Simulation summary

A neutral O vacancy (VO) (next to 2 Fe) in Cu4FeLa4BaO13 in P4/m (calculated in a cell of 46 atoms) was studied in HSE06 hybrid DFT (remark: doubtful), where its net spin magnetic moment per cell equals 2 μ_B and its maximum spin magnetic moment on a single atom equals 4.010 μ_B.
Within GGA-PBEsol, Ta substituting for Sr in tetragonal SrTiO3 in I4/mcm (1 in 8) (remark: doubtful: the moment doesn't fit the electron count, so bands are partly filled on this k-mesh) is found to have a net spin magnetic moment per cell of 1.298 μ_B and a maximum spin magnetic moment on a single atom of 0.108 μ_B.